Calculated properties

## L12 Ni<sub>3</sub>Ge (Pm-3m)
r2SCAN meta-GGA results
E<sub>form</sub>: -0.24 eV atom⁻¹
experiment: formation enthalpy = -117 kJ/mol, or -0.303 eV/atom

## orthorhombic RuCo<sub>2</sub>CuNiAl<sub>5</sub> (Amm2)
SOGGA results
remark: doubtful: it includes the strain energy of another functional's geometry
E<sub>form</sub>: -0.56 eV atom⁻¹

## tetragonal Au<sub>5</sub>Si<sub>3</sub> (P4/mmm)
MACE-MPA-0 (machine-learned potential) results
E<sub>form</sub>: 0.18 eV atom⁻¹

## MoCo2PtSi5 (Cm)
DFT (PBEsol) results
E<sub>form</sub>: -0.49 eV atom⁻¹

## ScFeSb (P63mc), spins ferromagnetic
HSE06 hybrid DFT results
remark: doubtful: it includes the strain energy of another functional's geometry
E<sub>form</sub>: -0.52 eV atom⁻¹

## cubic Ta<sub>6</sub>PtAl (Pm-3)
MACE-MPA-0 (machine-learned potential) results
E<sub>form</sub>: -0.30 eV atom⁻¹

## orthorhombic Li<sub>2</sub>SiS<sub>2</sub>Se (Imm2)
DFT (PBEsol) results
E<sub>form</sub>: -1.00 eV atom⁻¹

## monoclinic Ti<sub>2</sub>NbTe<sub>4</sub> (C2/m)
SevenNet-l3i5 (machine-learned potential) results
E<sub>form</sub>: -0.64 eV atom⁻¹

## tetragonal Nb<sub>5</sub>Se<sub>4</sub> (I4/m)
SevenNet-l3i5 (machine-learned potential) results
E<sub>form</sub>: -0.68 eV atom⁻¹

## tetragonal Sc<sub>5</sub>RhCu<sub>4</sub> (P4/mmm)
TM results
remark: doubtful: it includes the strain energy of another functional's geometry
E<sub>form</sub>: -0.36 eV atom⁻¹

## orthorhombic Sn<sub>5</sub>Pb<sub>2</sub>Si<sub>3</sub> (Imm2)
HSE06 hybrid DFT results
remark: doubtful: it includes the strain energy of another functional's geometry
E<sub>form</sub>: 0.22 eV atom⁻¹

## triclinic C<sub>10</sub>H<sub>12</sub>As<sub>2</sub>O<sub>4</sub> (P-1)
HSE06+D3(BJ) results
E<sub>form</sub>: -0.22 eV atom⁻¹